Relaxed structures from a DFT study of atomic Si adsorbed on Si-terminated TaSi2(10-12) precovered with 11.8 Si per nm²

They can include metastable forms and reference structures, such as a clean host or a free molecule. Learned potentials proposed many of the starting structures, and made any amorphous part.

A slab (Si79Ta27), relaxed in rev-vdW-DF2 with the first 45 atoms held:
106
Lattice="14.3049 0 0 -4.6427 10.6756 0 0 0 22.5" pbc="T T F"
Si 10.787 1.638 6
Si 6.519 2.264 6.038
Si -0.298 5.197 6
Si 9.74 5.822 6.038
Si 2.923 8.755 6
Si -1.344 9.381 6.038
Si 13.721 0.529 6.488
Si 2.636 4.087 6.488
Si 5.857 7.646 6.488
Ta 8.317 0.564 6.88
Si 4.068 1.101 6.86
Ta 11.538 4.123 6.88
Si 7.289 4.66 6.86
Ta 0.454 7.681 6.88
Si 10.509 8.218 6.86
Ta 0.257 3.004 7.31
Ta 3.478 6.563 7.31
Ta 6.698 10.121 7.31
Ta 1.67 0.107 7.74
Ta 4.891 3.665 7.74
Ta 8.112 7.224 7.74
Si 9.069 3.049 7.759
Si -2.015 6.607 7.759
Si 1.205 10.166 7.759
Si 12.182 1.921 8.132
Si 1.098 5.48 8.132
Si 4.319 9.038 8.132
Si 6.761 2.045 8.581
Si 2.493 2.671 8.62
Si 9.981 5.604 8.581
Si 5.714 6.229 8.62
Si -1.103 9.162 8.581
Si 8.935 9.788 8.62
Si 9.695 0.936 9.069
Si -1.389 4.494 9.069
Si 1.831 8.053 9.069
Si 0.042 1.508 9.442
Si 3.263 5.067 9.442
Si 6.483 8.625 9.442
Ta 4.291 0.971 9.461
Ta 7.512 4.53 9.461
Ta 10.733 8.088 9.461
Ta 10.536 3.411 9.891
Ta -0.548 6.97 9.891
Ta 2.672 10.528 9.891
Ta 11.936 0.52 10.334
Si 5.051 3.465 10.312
Si 8.238 7 10.288
Ta 4.078 7.646 10.329
Si -2.827 10.562 10.282
Ta 0.862 4.087 10.355
Si 8.177 2.288 10.736
Si 11.391 5.866 10.667
Si 0.306 9.415 10.685
Si 9.188 9.608 11.138
Si 2.753 2.482 11.153
Si 12.783 3.096 11.189
Si 5.966 6.032 11.154
Si 4.914 10.159 11.244
Si 1.681 6.642 11.272
Si 8.89 4.876 11.637
Si -2.169 8.429 11.644
Si 5.691 1.351 11.67
Ta 0.328 1.408 12.048
Ta 3.541 4.946 12.021
Si 10.356 1.916 12.14
Si -0.74 5.495 12.137
Ta 6.789 8.504 12.089
Si 2.445 9.028 12.089
Ta 9.722 7.373 12.325
Ta 3.23 0.229 12.357
Ta 6.504 3.816 12.45
Ta 11.102 4.493 12.837
Si 4.18 7.371 12.919
Ta 0.026 8.049 12.919
Si 12.163 0.31 12.962
Ta 7.892 0.848 12.958
Si 1.179 3.894 12.992
Si 4.187 2.648 13.239
Si -3.67 9.739 13.249
Si 7.457 6.172 13.32
Si 0.866 10.435 13.612
Si 12.91 2.69 13.652
Si 8.957 3.236 13.708
Si -2.445 6.867 13.694
Si 5.429 10.26 13.91
Si 1.901 1.663 14.202
Si 5.118 5.228 14.267
Si 8.535 8.735 14.338
Si 2.216 7.819 14.376
Si 0.171 5.905 14.516
Si 2.516 5.435 14.63
Si 5.948 7.667 14.555
Si 13.901 0.555 14.767
Si 6.907 2.907 14.836
Si 9.365 6.387 14.766
Si -1.294 9.835 14.772
Si -1.754 4.442 15.149
Si 3.487 9.624 15.345
Si 6.654 0.714 15.519
Si 3.671 2.586 15.559
Si 10.153 4.292 15.589
Si -1.293 7.62 15.581
Si 5.703 9.398 16.184
Si 3.945 4.805 16.397
Si 4.467 0.5 16.471

A slab (Si79Ta27), relaxed in rev-vdW-DF2 with the first 45 atoms held:
106
Lattice="14.3049 0 0 -4.6427 10.6756 0 0 0 22.5" pbc="T T F"
Si 10.787 1.638 6
Si 6.519 2.264 6.038
Si -0.298 5.197 6
Si 9.74 5.822 6.038
Si 2.923 8.755 6
Si -1.344 9.381 6.038
Si 13.721 0.529 6.488
Si 2.636 4.087 6.488
Si 5.857 7.646 6.488
Ta 8.317 0.564 6.88
Si 4.068 1.101 6.86
Ta 11.538 4.123 6.88
Si 7.289 4.66 6.86
Ta 0.454 7.681 6.88
Si 10.509 8.218 6.86
Ta 0.257 3.004 7.31
Ta 3.478 6.563 7.31
Ta 6.698 10.121 7.31
Ta 1.67 0.107 7.74
Ta 4.891 3.665 7.74
Ta 8.112 7.224 7.74
Si 9.069 3.049 7.759
Si -2.015 6.607 7.759
Si 1.205 10.166 7.759
Si 12.182 1.921 8.132
Si 1.098 5.48 8.132
Si 4.319 9.038 8.132
Si 6.761 2.045 8.581
Si 2.493 2.671 8.62
Si 9.981 5.604 8.581
Si 5.714 6.229 8.62
Si -1.103 9.162 8.581
Si 8.935 9.788 8.62
Si 9.695 0.936 9.069
Si -1.389 4.494 9.069
Si 1.831 8.053 9.069
Si 0.042 1.508 9.442
Si 3.263 5.067 9.442
Si 6.483 8.625 9.442
Ta 4.291 0.971 9.461
Ta 7.512 4.53 9.461
Ta 10.733 8.088 9.461
Ta 10.536 3.411 9.891
Ta -0.548 6.97 9.891
Ta 2.672 10.528 9.891
Si 5.051 3.466 10.299
Ta 0.867 4.078 10.35
Si 8.257 7.006 10.305
Ta 4.08 7.636 10.326
Si -2.83 10.561 10.288
Ta 11.942 0.515 10.363
Si 8.176 2.293 10.703
Si 11.378 5.864 10.679
Si 0.302 9.418 10.697
Si 2.763 2.481 11.149
Si 5.975 6.019 11.142
Si 12.787 3.081 11.197
Si 9.182 9.585 11.158
Si 4.892 10.157 11.172
Si 1.697 6.65 11.28
Si 5.658 1.357 11.643
Si 8.892 4.888 11.653
Si -2.169 8.438 11.652
Ta 0.342 1.416 12.047
Ta 3.563 4.956 12.027
Si 10.348 1.93 12.109
Si -0.694 5.478 12.109
Ta 6.742 8.49 12.059
Si 2.461 9.011 12.089
Ta 3.218 0.23 12.378
Ta 6.522 3.797 12.396
Ta 9.713 7.371 12.421
Ta 7.832 0.891 12.913
Ta 11.112 4.489 12.878
Si 4.263 7.387 12.936
Ta 0.05 8.043 12.941
Si 12.089 0.326 13.017
Si 1.208 3.891 12.997
Si 4.197 2.651 13.235
Si -3.666 9.771 13.233
Si 7.382 6.182 13.345
Si -2.315 6.842 13.634
Si 5.255 10.223 13.647
Si 0.897 10.452 13.589
Si 12.998 2.744 13.681
Si 8.952 3.21 13.65
Si 1.962 1.71 14.208
Si 5.172 5.116 14.248
Si 8.096 8.853 14.286
Si 2.364 7.974 14.42
Si 0.26 5.867 14.482
Si 2.603 5.573 14.62
Si 9.404 6.046 14.705
Si 13.843 0.709 14.762
Si 5.941 7.637 14.751
Si -1.131 9.898 14.807
Si 6.966 3.028 14.865
Si -1.691 4.514 15.173
Si 10.263 8.269 15.217
Si 6.776 0.789 15.432
Si 3.748 9.755 15.443
Si 3.746 2.614 15.575
Si 10.247 4.048 15.612
Si -1.214 7.646 15.565
Si 4.027 4.845 16.388
Si 4.643 0.558 16.48

A slab (Si79Ta27), relaxed in rev-vdW-DF2 with the first 45 atoms held:
106
Lattice="14.3049 0 0 -4.6427 10.6756 0 0 0 22.5" pbc="T T F"
Si 10.787 1.638 6
Si 6.519 2.264 6.038
Si -0.298 5.197 6
Si 9.74 5.822 6.038
Si 2.923 8.755 6
Si -1.344 9.381 6.038
Si 13.721 0.529 6.488
Si 2.636 4.087 6.488
Si 5.857 7.646 6.488
Ta 8.317 0.564 6.88
Si 4.068 1.101 6.86
Ta 11.538 4.123 6.88
Si 7.289 4.66 6.86
Ta 0.454 7.681 6.88
Si 10.509 8.218 6.86
Ta 0.257 3.004 7.31
Ta 3.478 6.563 7.31
Ta 6.698 10.121 7.31
Ta 1.67 0.107 7.74
Ta 4.891 3.665 7.74
Ta 8.112 7.224 7.74
Si 9.069 3.049 7.759
Si -2.015 6.607 7.759
Si 1.205 10.166 7.759
Si 12.182 1.921 8.132
Si 1.098 5.48 8.132
Si 4.319 9.038 8.132
Si 6.761 2.045 8.581
Si 2.493 2.671 8.62
Si 9.981 5.604 8.581
Si 5.714 6.229 8.62
Si -1.103 9.162 8.581
Si 8.935 9.788 8.62
Si 9.695 0.936 9.069
Si -1.389 4.494 9.069
Si 1.831 8.053 9.069
Si 0.042 1.508 9.442
Si 3.263 5.067 9.442
Si 6.483 8.625 9.442
Ta 4.291 0.971 9.461
Ta 7.512 4.53 9.461
Ta 10.733 8.088 9.461
Ta 10.536 3.411 9.891
Ta -0.548 6.97 9.891
Ta 2.672 10.528 9.891
Si 5.049 3.454 10.299
Si 8.235 7.009 10.278
Ta 4.08 7.633 10.339
Si -2.824 10.567 10.294
Ta 11.938 0.528 10.36
Ta 0.865 4.087 10.38
Si 8.183 2.282 10.709
Si 11.392 5.87 10.659
Si 0.307 9.409 10.702
Si 2.758 2.466 11.149
Si 5.976 6.023 11.129
Si 9.19 9.618 11.139
Si 12.784 3.103 11.216
Si 4.902 10.143 11.175
Si 1.693 6.641 11.29
Si 5.669 1.334 11.64
Si 8.888 4.889 11.622
Si -2.167 8.433 11.65
Ta 3.572 4.938 12.003
Ta 0.322 1.414 12.073
Si -0.758 5.493 12.115
Ta 6.777 8.512 12.095
Si 2.456 9.019 12.098
Si 10.365 1.928 12.159
Ta 9.696 7.382 12.319
Ta 3.21 0.217 12.411
Ta 6.52 3.799 12.407
Ta 7.841 0.875 12.929
Ta 11.086 4.497 12.851
Ta 0.048 8.041 12.947
Si 12.128 0.319 13.02
Si 1.217 3.902 13.033
Si 4.255 7.369 12.951
Si 4.203 2.648 13.243
Si -3.709 9.742 13.243
Si 7.397 6.2 13.268
Si 8.872 3.249 13.626
Si -2.466 6.863 13.603
Si 5.286 10.206 13.647
Si 0.861 10.442 13.622
Si 12.923 2.728 13.726
Si 1.935 1.722 14.238
Si 5.216 5.206 14.221
Si 8.479 8.737 14.341
Si 0.393 5.862 14.422
Si 2.342 7.97 14.438
Si 2.738 5.567 14.529
Si 9.308 6.387 14.732
Si 6.006 7.671 14.709
Si 13.892 0.57 14.785
Si 6.76 2.916 14.805
Si -1.276 9.896 14.882
Si 12.248 4.455 15.21
Si -1.32 7.643 15.408
Si 6.777 0.698 15.453
Si 3.798 9.72 15.471
Si 3.758 2.622 15.585
Si 9.875 4.245 15.563
Si 4.068 4.869 16.371
Si 4.621 0.537 16.48
Si -0.525 5.648 16.598

A slab (Si79Ta27), relaxed in rev-vdW-DF2 with the first 45 atoms held:
106
Lattice="14.3049 0 0 -4.6427 10.6756 0 0 0 22.5" pbc="T T F"
Si 10.787 1.638 6
Si 6.519 2.264 6.038
Si -0.298 5.197 6
Si 9.74 5.822 6.038
Si 2.923 8.755 6
Si -1.344 9.381 6.038
Si 13.721 0.529 6.488
Si 2.636 4.087 6.488
Si 5.857 7.646 6.488
Ta 8.317 0.564 6.88
Si 4.068 1.101 6.86
Ta 11.538 4.123 6.88
Si 7.289 4.66 6.86
Ta 0.454 7.681 6.88
Si 10.509 8.218 6.86
Ta 0.257 3.004 7.31
Ta 3.478 6.563 7.31
Ta 6.698 10.121 7.31
Ta 1.67 0.107 7.74
Ta 4.891 3.665 7.74
Ta 8.112 7.224 7.74
Si 9.069 3.049 7.759
Si -2.015 6.607 7.759
Si 1.205 10.166 7.759
Si 12.182 1.921 8.132
Si 1.098 5.48 8.132
Si 4.319 9.038 8.132
Si 6.761 2.045 8.581
Si 2.493 2.671 8.62
Si 9.981 5.604 8.581
Si 5.714 6.229 8.62
Si -1.103 9.162 8.581
Si 8.935 9.788 8.62
Si 9.695 0.936 9.069
Si -1.389 4.494 9.069
Si 1.831 8.053 9.069
Si 0.042 1.508 9.442
Si 3.263 5.067 9.442
Si 6.483 8.625 9.442
Ta 4.291 0.971 9.461
Ta 7.512 4.53 9.461
Ta 10.733 8.088 9.461
Ta 10.536 3.411 9.891
Ta -0.548 6.97 9.891
Ta 2.672 10.528 9.891
Si 5.057 3.461 10.297
Ta 0.861 4.069 10.328
Si 8.239 7.001 10.297
Si -2.824 10.557 10.289
Ta 11.94 0.519 10.357
Ta 4.069 7.632 10.364
Si 8.178 2.3 10.727
Si 11.403 5.86 10.665
Si 0.298 9.407 10.728
Si 2.751 2.467 11.149
Si 5.968 6.033 11.145
Si 9.187 9.589 11.135
Si 12.775 3.079 11.178
Si 1.671 6.664 11.226
Si 4.906 10.155 11.185
Si 5.659 1.358 11.656
Si 8.883 4.88 11.657
Si -2.114 8.421 11.664
Ta 0.322 1.385 12.039
Ta 3.52 4.954 11.972
Si -0.731 5.475 12.104
Ta 6.776 8.509 12.112
Si 2.461 9.069 12.083
Si 10.365 1.937 12.158
Ta 9.745 7.36 12.327
Ta 3.232 0.22 12.387
Ta 6.494 3.826 12.425
Ta 7.84 0.907 12.94
Ta 11.118 4.499 12.857
Si 12.124 0.321 13.019
Si 1.06 3.79 12.962
Si 4.213 7.392 13.02
Ta 0.099 7.967 13.084
Si -3.701 9.735 13.215
Si 4.17 2.691 13.263
Si 7.35 6.184 13.329
Si -2.357 6.841 13.627
Si 0.91 10.426 13.614
Si 13.028 2.803 13.676
Si 8.952 3.256 13.703
Si 1.791 5.936 13.675
Si 5.293 10.206 13.656
Si 1.928 1.667 14.209
Si 4.98 5.24 14.188
Si 8.514 8.698 14.341
Si 9.325 6.324 14.71
Si 2.467 8.163 14.711
Si 13.882 0.565 14.75
Si 6.868 3.035 14.848
Si 6.008 7.704 14.751
Si -1.195 9.993 14.842
Si -1.764 4.533 15.165
Si 6.726 0.819 15.453
Si 0.033 6.251 15.454
Si 3.652 2.648 15.607
Si 10.15 4.277 15.599
Si -1.659 7.851 15.594
Si 3.866 9.974 15.567
Si 2.338 6.132 15.985
Si 4.588 0.607 16.523
Si 4.286 4.794 16.485

A slab (Si78Ta27), relaxed in rev-vdW-DF2 with the first 45 atoms held:
105
Lattice="14.3049 0 0 -4.6427 10.6756 0 0 0 22.5" pbc="T T F"
Si 10.787 1.638 6
Si 6.519 2.264 6.038
Si -0.298 5.197 6
Si 9.74 5.822 6.038
Si 2.923 8.755 6
Si -1.344 9.381 6.038
Si 13.721 0.529 6.488
Si 2.636 4.087 6.488
Si 5.857 7.646 6.488
Ta 8.317 0.564 6.88
Si 4.068 1.101 6.86
Ta 11.538 4.123 6.88
Si 7.289 4.66 6.86
Ta 0.454 7.681 6.88
Si 10.509 8.218 6.86
Ta 0.257 3.004 7.31
Ta 3.478 6.563 7.31
Ta 6.698 10.121 7.31
Ta 1.67 0.107 7.74
Ta 4.891 3.665 7.74
Ta 8.112 7.224 7.74
Si 9.069 3.049 7.759
Si -2.015 6.607 7.759
Si 1.205 10.166 7.759
Si 12.182 1.921 8.132
Si 1.098 5.48 8.132
Si 4.319 9.038 8.132
Si 6.761 2.045 8.581
Si 2.493 2.671 8.62
Si 9.981 5.604 8.581
Si 5.714 6.229 8.62
Si -1.103 9.162 8.581
Si 8.935 9.788 8.62
Si 9.695 0.936 9.069
Si -1.389 4.494 9.069
Si 1.831 8.053 9.069
Si 0.042 1.508 9.442
Si 3.263 5.067 9.442
Si 6.483 8.625 9.442
Ta 4.291 0.971 9.461
Ta 7.512 4.53 9.461
Ta 10.733 8.088 9.461
Ta 10.536 3.411 9.891
Ta -0.548 6.97 9.891
Ta 2.672 10.528 9.891
Ta 11.939 0.521 10.347
Si 5.059 3.466 10.317
Si 8.245 6.997 10.303
Ta 4.075 7.613 10.339
Si -2.826 10.558 10.284
Ta 0.858 4.072 10.351
Si 8.188 2.288 10.729
Si 11.399 5.861 10.674
Si 0.26 9.418 10.734
Si 5.983 6.008 11.147
Si 9.19 9.594 11.137
Si 2.753 2.481 11.155
Si 12.771 3.074 11.186
Si 1.653 6.635 11.214
Si 4.917 10.146 11.187
Si 5.673 1.357 11.671
Si 8.875 4.864 11.665
Si -2.14 8.426 11.656
Si 2.423 8.999 11.909
Ta 0.335 1.385 12.034
Ta 3.49 4.971 12.036
Si -0.752 5.496 12.11
Ta 6.787 8.509 12.098
Si 10.349 1.936 12.19
Ta 3.225 0.236 12.388
Ta 9.742 7.371 12.35
Ta 6.503 3.816 12.484
Ta 11.096 4.47 12.85
Ta 7.878 0.817 12.894
Si 12.173 0.319 12.978
Si 1.062 3.805 13.032
Si 4.284 7.442 12.95
Ta 0.048 7.989 13.035
Si -3.693 9.759 13.234
Si 4.192 2.704 13.279
Si 7.343 6.197 13.329
Si -2.362 6.803 13.635
Si -1.236 2.854 13.692
Si 8.806 3.202 13.735
Si 1.728 6.056 13.713
Si 5.375 10.259 13.673
Si 0.794 10.587 13.773
Si 4.92 5.335 14.193
Si 1.975 1.735 14.257
Si 2.515 8.703 14.254
Si 8.478 8.733 14.337
Si 13.897 0.648 14.726
Si 9.31 6.328 14.707
Si 6.013 7.724 14.745
Si -1.34 9.984 14.852
Si 6.321 3.428 15.116
Si -1.895 4.624 15.149
Si 6.817 1.144 15.346
Si -1.407 7.753 15.505
Si 10.031 4.243 15.562
Si 0.239 6.07 15.606
Si 3.909 10.189 15.571
Si 3.805 2.641 15.671
Si 4.73 0.523 16.379
Si 4.769 4.672 16.505
